Task: estimate the r2SCAN+rVV10 result for one H2 molecule in OSG network (SiCOH) of composition Si27C18O45H54 with 1.5 silicon atoms per CH3 group (transition-state geometry, bottleneck of one simulation cell, centered 2.01 Å from the nearest atom of the unperturbed host, shortest guest–host contact 2.38 Å (H···H)) (remark: the glass is a bond-switching model; the top is approximate, as no saddle converged).
Answer: molecular Bader charge 0.00 e, length of the intramolecular bond (r_intra) 0.744 Å, maximum displacement magnitude among the glass matrix atoms 0.67 Å and glass strain energy 0.05 eV